DFT results

Within r2SCAN, P dissolved in Ti at 600 K is found to have a free energy change per solute atom on segregation from the bulk to grain boundaries of -0.740 eV, an E_seg at the most stable site of -1.053 eV and an excess volume per solute atom of -9.820 Å3.